First-principles data

α-cristobalite SiO2(101) slab terminated by 2.4 Me3SiO and 2.4 OH groups per nm² of surface, Cl atom (bonded to C of the surface; accepting an H bond from O) of reacted Cl2 (split into CH3Cl (with CH3 from the slab, with no bond to the surface) and Cl (on Si)), θ = 0.61 nm⁻²; r2SCAN on r2SCAN+rVV10 geometries (remark: one of several forms of this termination; other products may be lower); ground-state q_Bader(Cl): -0.30 e; final-state partial charge on Cl from Bader analysis, including the charge of the core hole: 0.26 e; extra electrons in the adsorbate's Bader volumes with the core hole relative to the ground state (overestimate of charge transfer): 0.44